Simulation summary

3C-gallium phosphide, defect pair of Si on the Ga site and a Ga vacancy defect (Si_{Ga}–Vac_{Ga}), charge +1, spin 3/2, about Cs symmetry, nucleus: P with 3 Ga at 2.34 to 2.37 Å, 3.92 Å from the atom with the most spin, mean of 2 alike | r2SCAN on HSE06 geometries (remark: the ground state is unsure; the isotropic part lacks core polarization) | isotropic component of the phosphorus-31 hyperfine tensor 154 MHz | dipolar ³¹P hyperfine coupling T (A∥ = A_iso + 2T) 62.2 MHz